Q: What does DFT (LDA) give for BaAu3Ag2 (P6/mmm, no. 191)?
A: The DOS within ~0.2 eV of EF is 0.506 states/eV per atom.

Task: estimate the DFT-HSE06 result for Hg2ZnCd3Se6 (P1, no. 1).
Answer: average distance from Cd to its 4 nearest neighbors 2.654 Å

Q: What does DFT-r2SCAN give for NiAg2Cu3 (P2/m)?
A: The min. optical phonon freq. at Γ (imag. as negative) is 61.27 cm⁻¹.

Task: estimate the r²SCAN+D3(BJ)-ATM result for Cs2PdS2 (Immm) (remark: without LO-TO splitting).
Answer: highest Γ-point phonon frequency 314 cm⁻¹

Q: What does DFT-PBEsol give for ScCo3B2 (P6/mmm, no. 191) (remark: without LO-TO splitting)?
A: The highest Γ-point phonon frequency is 688 cm⁻¹.

Task: estimate the DFT-r2SCAN result for ordered Ta0.5Nb1.5BC (Cm, no. 8).
Answer: mass per unit volume 9.611 g cm⁻³, mean NN distance 2.106 Å, a-axis lattice constant 6.567 Å, b-axis length 6.205 Å, lattice parameter c 4.589 Å and β (conventional cell) 111.0 deg

Q: What does DFT-PBEsol give for Zr6CuIn (Pm-3, no. 200)?
A: The ρ(300 K) is 48.7 μΩ·cm.

Task: estimate the DFT (LDA) result for Mg6NiPtPd4 (I4/mmm) (-1.6% uniaxial strain along [001]).
Answer: DOS within ~0.4 eV of EF 0.329 states/eV per atom

Q: What does MS-PBEl give for Cu2CdGeS2Se2 (C2)?
A: The electron effective mass is 0.07 mₑ.

Q: What does rSCAN give for cubic perovskite SrFeO3 (Pm-3m)?
A: The DOS within ~0.2 eV of EF is 0.171 states/eV per atom, the degree of spin polarisation around EF is 11.67 % and the maximum atom-resolved spin moment is 3.324 μ_B.
As measured, SrFeO3 (Pm-3m) has an ordered moment of 2.7 μB (cubic perovskite, for Fe, 77 K, stoichiometric, helical order).

Task: estimate the SG4 result for HfWSi (Pnma).
Answer: DOS within ~0.4 eV of EF 0.401 states/eV per atom

Q: What does GAM give for LuCoH6 (R-3m, no. 166) (on the lattice of LaCoH6) (remark: without LO-TO splitting)?
A: The highest Γ-point phonon frequency is 1790 cm⁻¹.

Q: What does WC give for LaHf2Al4 (I4/mmm, no. 139) (on the lattice of LaNb2Al4)?
A: The calculated energy band gap is 0.00 eV.

Task: estimate the DFT-PBEsol result for NiGa (Cmcm).
Answer: mass per unit volume 8.671 g cm⁻³, mean NN distance 2.374 Å, a-axis lattice constant 2.661 Å, b-axis length 9.279 Å, lattice parameter c 3.985 Å and average Ni-site bond length (11 nearest neighbors) 2.617 Å

Q: What does evGW0@PBEsol give for K4SeSO6 (P3m1, no. 156)?
A: The calculated energy band gap is 7.41 eV.

Task: estimate the DD-RSH-CAM result for ordered Rb0.5K0.5IO3 (Pm, no. 6).
Answer: calculated minimum direct band gap 4.503 eV

Task: estimate the DFT-HSE06 result for rhombohedral BaBiO3 (R-3, no. 148) (+0.75% biaxial strain in the (11-20) plane).
Answer: ⟨σ∥⟩ (tension positive) 0.726 GPa

Task: estimate the DFT-r2SCAN result for wurtzite ZnO (P6_3mc, no. 186).
Answer: a-axis lattice constant 3.235 Å, lattice parameter c 5.212 Å, mass per unit volume 5.721 g cm⁻³, mean NN distance 1.970 Å, minimum distance from Zn to its nearest neighbors 1.970 Å and maximum distance from Zn to its first-shell neighbors 1.978 Å
Experimentally, it has a = 3.249, c = 5.205 Å (wurtzite, synthetic) and a density of 5.675 g/cm³ (zincite, at STP).

Task: estimate the PET-OMAD-S (machine-learned potential) result for YInGaAlP4 (Pm, no. 6) (remark: doubtful: the cell is unstable against strain in DFT).
Answer: bulk modulus B 69 GPa

Task: estimate the optB86b-vdW result for Mg4PtPdGe2 (P-6m2, no. 187).
Answer: DOS within ~0.2 eV of EF 0.240 states/eV per atom

Task: estimate the DFT-HSE06 result for In3AlSb3As (Cm) (-1% uniaxial strain along [100]).
Answer: calculated energy band gap 0.49 eV

Q: What does DFT-PBEsol give for ordered Ga0.5In0.5Se (R3m, no. 160)?
A: The volume is 23.3 Å³ per atom.

Q: What does DFT-r2SCAN give for SrSbPO6 (P312, no. 149) (remark: without LO-TO splitting)?
A: The highest Γ-point phonon frequency is 764 cm⁻¹.

Task: estimate the DFT-HSE06 result for RbScO2 (P6_3/mmc, no. 194).
Answer: calculated energy band gap 5.09 eV

Q: What does PET-OMat-S (machine-learned potential) give for InGa5AlSb7 (R3m, no. 160)?
A: The bulk modulus B is 43 GPa.

Task: estimate the AM05 result for Nb3Pd2 (I4/mmm, no. 139) (remark: doubtful: it includes the strain energy of another functional's geometry).
Answer: formation energy per atom -0.26 eV atom⁻¹

Q: What does HSE06+D3 give for 3R-MoSe2 (R3m, no. 160) (+1% uniaxial strain along [1-100])?
A: The calculated minimum direct band gap is 1.959 eV, the elastic strain energy is 1.046 meV/atom and the uniaxial stress (+ tensile, − compressive) is 1.767 GPa.
In experiments on unstrained MoSe2 (2H, P63/mmc), the smallest direct gap is 1.6 eV.

Q: What does r²SCAN+SOC give for CsLiZnF6 (P312, no. 149)?
A: The DOS within ~0.2 eV of EF is 1.106 states/eV per atom.

Q: What does PBEsol+DMFT give for NbZrGe2As2 (P4mm, no. 99) (on the lattice of HfZrGe2As2)?
A: The largest long-lived d-shell local moment in the paramagnetic state is 0.069 μ_B, the maximum instantaneous local moment of a d shell is 1.717 μ_B and the mass enhancement factor is 1.029.

Q: What does DFT-PBEsol give for LiHSe (Cc) (-0.8% uniaxial strain along [001]) (remark: without LO-TO splitting)?
A: The highest Γ-point phonon frequency is 2229 cm⁻¹.

Q: What does DFT-PBEsol give for HfNb2Mo3 (Cmmm, no. 65) (on the lattice of TaNb2Mo3)?
A: The calculated energy band gap is 0.00 eV.

Task: estimate the DFT-PBEsol result for Mn2Sn (I4/mmm).
Answer: mass per unit volume 8.880 g cm⁻³, mean NN distance 2.586 Å, a-axis lattice constant 3.174 Å, lattice parameter c 8.488 Å and average Mn-site bond length (14 nearest neighbors) 2.820 Å